DFT results

Ba2SrV2O8 (space group R3m, no. 160) by derived from the RPA on formation and cohesion (on PBEsol's orbitals) => formation energy per O atom by the RPA -4.88 eV
Ba5Ti3O11 (space group Amm2, no. 38) by derived from the RPA on formation and cohesion (on PBEsol's orbitals) => formation energy per O atom by the RPA -5.61 eV
Ca2LaNbO6 (space group P2_1, no. 4) by derived from the RPA on formation and cohesion (on PBEsol's orbitals) => formation energy per O atom by the RPA -5.46 eV